First-principles data

[RPBE + a Boltzmann size-effect model] CsCl-type PdIn, single-crystalline, specularity parameter p = 0, average over crystal orientations (remark: not checked against measurements; its bulk resistivity comes from a calculation that missed its lab check): ρ_film (5 nm, 295 K) = 27.9 μΩ-cm, ρ_film (10 nm, 295 K) = 23.3 μΩ-cm, ρ_film (20 nm, 295 K) = 21.0 μΩ-cm, ρ_film (50 nm, 295 K) = 19.7 μΩ-cm